Computed values

PBEsol predicts that the SrNiCu$_{2}$(10-10) surface [R-3m] (thickness t = 7.1 Å) has a calculated electronic band gap of 0.00 eV. r²SCAN gives Cr substituting for Cu in CuAlTe2 [I-42d] (1 in 8) a unit cell dimension a of 6.075 Å, a c-axis length of 12.03 Å, an average distance from the impurity site to the 4 nearest atoms of 2.719 Å and a relative change in volume per atom of 1.337 %. HSE06 predicts that a neutral lanthanum vacancy in La$_{2}$AgSi$_{3}$ [P-6m2] (24-atom supercell) has a near-Fermi-level density of states (DOS, window half-width ≈ 0.4 eV) of 0.443 states/eV per atom. TASK predicts that Sn substituting for Sb in Cu3SbSe4 [P-43m] (1 in 4) has a near-Fermi-level density of states (DOS, window half-width ≈ 0.4 eV) of 0.409 states/eV per atom. r²SCAN predicts that the (001) surface of TaVSi [Pnma] (7.8 Å film) has a near-Fermi-level density of states (DOS, window half-width ≈ 0.2 eV) of 0.646 states/eV per atom. r²SCAN gives HfFeIr$_{2}$Co$_{2}$Ga$_{2}$ [P-4m2] a near-Fermi-level density of states (DOS, window half-width ≈ 0.4 eV) of 0.433 states/eV per atom, a spin polarization P close to the Fermi level of 10.92 % and a largest local magnetic moment (spin contribution) of 3.032 μ_B. HSE06 predicts that the Fr$_{2}$SnI$_{4}$(1 0 0) surface [I4/mmm] (thickness t = 15.3 Å) has a calculated minimum direct band gap of 1.760 eV. HSE06 gives a neutral copper vacancy (site 2 of 3) in Sr$_{2}$Cu$_{4}$SnGe$_{3}$ [P-4m2] (30-atom supercell) a near-Fermi-level density of states (DOS, window half-width ≈ 0.4 eV) of 0.374 states/eV per atom. r2SCAN+rVV10 gives an isolated sheet of TaWSe$_{4}$ [Pmma] (2L) a work function φ of 5.52 eV. MS2 predicts that HfTi$_{2}$N$_{3}$ [C2/m] (remark: doubtful: it includes the strain energy of another functional's geometry) has a ΔE$_{f}$ of -1.82 eV per atom. SCAN+rVV10 gives the LaAg$_{2}$Si$_{2}$(1 0 0) surface [I4/mmm] (thickness t = 8.5 Å) a near-Fermi-level density of states (DOS, window half-width ≈ 0.2 eV) of 0.458 states/eV per atom. HSE06 predicts that the Cu$_{2}$SiSe$_{3}$(1 0 0) surface [Imm2] (thickness t = 11.7 Å) has a calculated minimum direct band gap of 1.025 eV. PBEsol predicts that BaScZn$_{2}$ [P4/mmm] has a near-Fermi-level density of states (DOS, window half-width ≈ 0.2 eV) of 0.748 states/eV per atom and an average band velocity magnitude at E$_{F}$ of 4.165 10⁵ m/s. SevenNet-0 (machine-learned potential) gives W$_{6}$Co$_{3}$NiAl$_{6}$ [P-6] a bulk modulus K of 184 GPa. LDA predicts that Sr3PdCu [P21/m] has a near-Fermi-level density of states (DOS, window half-width ≈ 0.2 eV) of 0.528 states/eV per atom. r2SCAN+rVV10+SOC gives an antimony-on-selenium substitution in Pb$_{2}$SnS$_{2}$Se [P-3m1] (1 out of 4) (remark: doubtful: it includes the strain energy of another functional's geometry) an energy of substitution of 1.64 eV. LDA gives TiCu2 [Fd-3m] a near-Fermi-level density of states (DOS, window half-width ≈ 0.4 eV) of 1.246 states/eV per atom, a spin polarization P close to the Fermi level of 30.04 % and a largest local magnetic moment (spin contribution) of 1.031 μ_B. mTASK gives CaBi$_{2}$O$_{6}$ [P-31m] a direction-averaged hole mass m$_{h}$ (harmonic mean) of 4.028 m_0. HSE06 gives neutral hydrogen at an interstitial site in La$_{2}$NiZnO$_{6}$ [C2/m] (40-atom supercell) a calculated HOMO-LUMO energy gap ΔE$_{HL}$ of 1.422 eV, a total spin magnetic moment of the cell of 1 μ_B and a largest local magnetic moment (spin contribution) of 0.903 μ_B. HSE12s predicts that a thin film exposing the (110) face of Zr$_{3}$Ti$_{2}$Zn (approximately 9 Å thick, with Hf on the outermost Ti sites) (remark: doubtful) has a work function φ of 3.95 eV. r²SCAN gives arsenic at a substitutional site (11-fold site) in Ti [P6/mmm] (1 out of 36) a near-Fermi-level density of states (DOS, window half-width ≈ 0.4 eV) of 1.043 states/eV per atom. vdW-DF2 gives Ag$_{4}$Bi$_{3}$SbO$_{4}$S$_{4}$ [I4mm] (remark: doubtful: it includes the strain energy of another functional's geometry) an excess enthalpy over a mechanical mixture of P4/nmm AgBiOS and P4/nmm AgSbOS of -5.772 meV/atom. PBEsol+DMFT gives SnCuCr$_{4}$Se$_{8}$ [I-4m2] a largest local d moment surviving at long times in the paramagnet of 3.290 μ_B and a max. instantaneous d moment of 3.513 μ_B. PET-OMAD-S (machine-learned potential) predicts that Au$_{2}$CuIn [I4/mmm] has a bulk modulus K of 123 GPa.